Computed values

BaTiSe2S [No. 123] was studied in r2SCAN+rVV10, where its localized surface plasmon resonance quality factor −ε1/ε2 at 633 nm equals 0.00, its solar absorptance at zero transmittance equals 55 %, its visible light transmittance of a 10 nm film equals 30 %, its width of the hyperbolic region equals 0.00 eV and its absorptive part ε2 of the interband dielectric function averaged from 800 to 2500 nm equals 9.4. Within r2SCAN, Ba2SrIn2 [No. 164] is found to have a localized surface plasmon resonance quality factor −ε1/ε2 at 633 nm of 0.41, a solar absorptance at zero transmittance of 44 %, a visible light transmittance of a 10 nm film of 35 %, a width of the hyperbolic region of 0.00 eV and an absorptive part ε2 of the interband dielectric function averaged from 800 to 2500 nm of 28.